First-principles data

At the DFT-r2SCAN level, the CaP2Pd3 (311) surface (C2/m, monoclinic) shows a work function of 4.40 eV.